r2SCAN+rVV10 run on free-standing (111) slab of polar orthorhombic (Pca21) HfO₂ with 2 cation layers, bulk polarization along c, 1×2 supercell, transfer of 1 O²⁻ per 90 Å² cell to the positive termination from the negative one, polarity assigned as cleaved (remark: not checked against measurements) finished: parent bulk phase energy with the monoclinic (P21/c) bulk set to zero = 44.8 meV per cation
LDA on r2SCAN+rVV10 geometries run on a free-standing (011) film of 8 cation layers cut from polar orthorhombic (Pca21) ZrO2, polar axis c, with 3 HCl taken up on each face per 38 Å² cell (remark: not checked against measurements) finished: parent bulk phase energy with the monoclinic (P21/c) bulk set to zero = 40.1 meV per cation
PBEsol on r2SCAN+rVV10 geometries run on a free-standing (101) film of 8 cation layers cut from polar orthorhombic (Pca21) Hf0.5Zr0.5O2, polar axis c, Hf and Zr in alternate planes, with 1 H2O taken up on each face per 37 Å² cell (remark: not checked against measurements) finished: parent bulk phase energy with the monoclinic (P21/c) bulk set to zero = 55.2 meV per cation